First-principles data

Formula, Space group, System, lab value, Method, Remark, Result
ZnSiN2, R3m, "neutral N vacancy (next to 3 Si and 1 Zn), (0001) biaxial strain ε = -1.2% (indexed on the ordered crystal's axes), 28 atoms per cell", -, PBEsol0, doubtful, theoretical maximum bandgap in the neighbourhood of the Fermi energy 0.645 eV
ordered Mg0.125Zn0.875O, P3m1, -, -, GGA-PBEsol, -, theoretical maximum bandgap in the neighbourhood of the Fermi energy 0.874 eV; theoretical occupied-unoccupied gap 0.874 eV
tetragonal chalcocite (Cu2S), -, "P substituting for S, x_P = 25%", "undoped Cu2S (chalcocite, P21/c): band gap 1.2 eV (direct)", GGA-PBEsol, -, theoretical maximum bandgap in the neighbourhood of the Fermi energy 0.299 eV; theoretical occupied-unoccupied gap 0.000 eV
Cd3SSe2, P3m1, -, -, GGA-PBEsol, -, theoretical maximum bandgap in the neighbourhood of the Fermi energy 0.532 eV; theoretical occupied-unoccupied gap 0.532 eV